With r2SCAN+rVV10, we obtain for Pr2InTe (Cmcm) an enthalpy of formation of -1.20 eV/atom.
With band alignment in G0W0 (on r2SCAN's bands), we obtain for the (110) surface of Bi4Si3O12 (I-43d) a G0W0 ionization potential of 7.90 eV and a one-shot GW electron affinity at the most stable facet of 1.74 eV.
Calculations on GeO8Pb6 (F-43m) with r2SCAN+rVV10 yield an enthalpy of formation of -1.39 eV/atom.
Calculations on a neutral La vacancy in KLa2NbO6 (C2/m) (La-rich) with r2SCAN meta-GGA yield an energy of formation of 13.62 eV.